First-principles data

crystal  case  functional  remark  result
InCl3 + SiH(CH3)3 → InHCl2 + SiCl(CH3)3 (gas-phase ligand exchange)  -  ωB97X-D3(BJ)  -  In–Cl interatomic distance for the bond that reacts in the first reactant 2.28 Å; Mayer bond order (MBO) of the reactive In–Cl bond in the first reactant 1.06; Hirshfeld charge of In in the first reactant 0.67 e; length of the reacting Si–H bond in the second reactant 1.49 Å; second-reactant Mayer bond order for the Si–H bond that undergoes reaction 0.94; net atomic charge of Si in the second reactant from Hirshfeld analysis 0.36 e
interstitial H in amorphous In2O3 (in cells of 150 atoms)  charge -1, as a hydroxyl whose O is bonded to In at 2.17 Å, In at 2.20 Å, In at 2.54 Å, with the next O 1.46 Å from H  r²SCAN  a learned potential made the glass; this method's wavenumbers just missed their lab check  harmonic wavenumber of the O–H stretching mode 2524 cm-1; d(O–H) 1.025 Å; QTAIM charge of H 0.60 e